Simulation summary

ordered In0.6Al0.4P0.4Sb0.6 [R3m, rhombohedral] by LDA -> formation energy per atom -0.15 eV atom⁻¹
Li3UO4 [I4/mmm, tetragonal] by r2SCAN -> formation energy per atom -2.82 eV atom⁻¹
In5Ga2Sb3As4 [R3m, rhombohedral] by r2SCAN -> formation energy per atom -0.29 eV atom⁻¹
Au2ZnSnSe3S [Cm, monoclinic] by PET-MAD-S 1.6 (machine-learned potential) -> formation energy per atom -0.30 eV atom⁻¹
TaNbMo3 [R3m] by vdW-DF-cx -> formation energy per atom -0.13 eV atom⁻¹
Hf2PdAg [Fm-3m, cubic] by optB86b-vdW (remark: doubtful: it includes the strain energy of another functional's geometry) -> formation energy per atom -0.26 eV atom⁻¹
Ca3SnSe4 [Cmmm, orthorhombic] by r2SCAN -> formation energy per atom -1.82 eV atom⁻¹
MgScB4 [Pmmm], 1 + 1 superlattice by mBEEF -> formation energy per atom -0.51 eV atom⁻¹